First-principles data

r2SCAN-L gives a neutral Zn-on-Cd antisite defect (site 3 of 5) in Cd₅Zn₂S₆Se (R3m, rhombohedral) (42-atom simulation cell, with respect to the elemental phases) (remark: doubtful: it includes the strain energy of another functional's geometry) a formation enthalpy of -0.35 eV. MS0 gives the (110) surface of Pd2Ag2Al (I4/mmm) (8.2 Å film) (remark: doubtful: it includes the strain energy of another functional's geometry) a surface energy γ of 1.34 J/m². r2SCAN gives an In-on-Ga substitution in Ga₄GeSb₂Te (I-42m, tetragonal) (1 of 16 replaced) a cell parameter a of 6.086 angstrom, a c-axis lattice parameter of 12.13 angstrom, an average distance from the dopant site to its 4 nearest neighbors of 2.760 angstrom and a relative change in volume per atom of 1.345 %. HSE06 predicts that Hf₄Zr₂CO₂ (C2/m, monoclinic) has a transverse sound velocity v_t of the polycrystalline aggregate of 2.596 km/s and an elastic-constant Debye temperature T_D of 345.0 K. HSE12 predicts that a neutral B interstitial in Mg2NiIn8 (P4/mmm) (33-atom cell) has a DOS near E_F (about ±0.4 eV) of 0.338 states/eV per atom. HSE06 gives a neutral Ir-on-Sc antisite defect (next to 4 Ir, 4 Pd and 6 Sc) in Sc₄IrPd₃ (P4/mmm, tetragonal) (calculated in a cell of 32 atoms) a DOS near E_F (about ±0.4 eV) of 0.461 states/eV per atom. SCAN+rVV10 gives the neutral Kr interstitial in BeZnTe₂ (Pmc2₁, orthorhombic) (32-atom simulation cell, with respect to the elemental phases) (remark: doubtful: it includes the strain energy of another functional's geometry) a formation enthalpy of 3.77 eV. HSE06 predicts that the (100) surface plane of La₂Rh₂Pd (Immm, orthorhombic) (6.9 Å thin film) (remark: doubtful: it includes the strain energy of another functional's geometry) has a surface energy γ of 1.16 J/m². HSE06 gives the (100) surface of In2BP3 (I-4m2) (3.7 Å film) an electron affinity χ of 3.70 eV. r2SCAN predicts that a Sb-on-Pd substitution in Pd₃In₇ (Im-3m, cubic) (1 of 12 replaced) (remark: doubtful) has a substitution energy E_sub of 2.58 eV. LDA gives a (010) film of AuSn4 (about 12 Å thick, with In for the outermost Sn) (remark: doubtful) a DOS near E_F (about ±0.2 eV) of 0.472 states/eV per atom. PBEsol gives a neutral missing Cu atom (site 3 of 5) in NiCu₇ (P2/m, monoclinic) (32-atom cell, Ni-rich growth conditions) a formation enthalpy of 1.57 eV. PBEsol+DMFT predicts that a neutral missing Ir atom in Fe₄IrCoSi₂ (P-4m2, tetragonal) (calculated in a cell of 32 atoms) has a highest long-lived on-site d-electron moment in the paramagnetic (PM) phase of 2.479 Bohr magnetons and a largest equal-time local magnetic moment of any d shell of 2.711 Bohr magnetons. r2SCAN predicts that ordered Cd₀.₈₇₅Hg₀.₁₂₅Se₀.₈₇₅Te₀.₁₂₅ (Cm, monoclinic) has a cell parameter a of 29.59 angstrom, a lattice constant b of 4.382 angstrom and a c-axis lattice parameter of 7.582 angstrom. TASK gives Mg₂HgO₃ (C2/m, monoclinic) a hole effective mass (harmonic mean over directions) of 1.009 m0. HSE06 predicts that a Ga-on-Cd substitution (site 2 of 2) in ordered Mg₀.₅Cd₀.₅Se (Cm, monoclinic) (1 of 8 replaced) has a calculated widest DOS gap near the Fermi level E_F of 2.108 eV and a calculated occupied-unoccupied gap of 0.000 eV.